Computed values

| Crystal | Symmetry | System | Method | Surface energy [J/m²] |
|---|---|---|---|---|
| Al1 S3 Y1(121) | Pnma, No. 62 | - | r²SCAN+rVV10 | 0.80 |
| Ba1 Ca2 N1 Sb1(11-26) | P63/mmc, No. 194 | - | DFT-r2SCAN | 0.85 |
| F6 N1 O1 P1(11-20) | R3, No. 146 | - | r²SCAN+rVV10 | 0.13 |
| GaAl4As5 | I-4 | (100) surface | DFT-r2SCAN | 1.05 |